DFT results

With PET-OMat-S (machine-learned potential), we obtain for Cd2S5Se3Zn6 [P3m1] an E_f of -0.7 eV/atom.